Calculated properties

According to r2SCAN, Ba2PtSe in P4/mmm, #123 has a computed band gap of 1.61 eV. According to revPBE0, Mg3Zn3S2Se4 in Cm has a computed band gap of 3.78 eV.